Calculated properties

r²SCAN on HSE06 geometries run on wurtzite gallium mononitride, point defect Ir_i, charge +2, spin 1/2, about Cs symmetry, nucleus: Ga with 4 N at 1.90 to 1.92 Å, 3.49 Å from the atom with the most spin (remark: this charge is never the stable one; the isotropic part lacks core polarization; in a test radical the isotropic part was over 25% off the all-electron value) finished: isotropic ⁶⁹Ga hyperfine coupling a = 1.74 MHz, axial ⁶⁹Ga hyperfine coupling b (A∥ = a + 2b) = 5.77 MHz